Computed values

Calculations on an O atom (bonded to 2 In, 1 Ga and 1 Zn; 2.86 Å from the defect) at an O vacancy (charge +2; the missing O was bonded to 2 In and 2 Zn; nearest metals Zn at 2.0 Å, In at 2.2 Å, In at 2.5 Å, Zn at 2.6 Å and Ga at 3.1 Å) in InGaZnO₄ in the amorphous phase with r²SCAN (remark: such values missed their lab check; a learned potential made the glass; includes a lasting rearrangement of the glass) yield a quadrupole coupling C_Q of ¹⁷O of -1.34 MHz and a field-gradient asymmetry η of 0.76.